Calculated properties

According to r²SCAN, a B$_\text{Sb}$ center in GaSb-I (charge state -2) has a d(B–Ga) for the 4 closest Ga atoms of 2.12 Å and a radial force constant k$_r$ between B and each of its 4 nearest Ga neighbours of 6.5 eV/Å².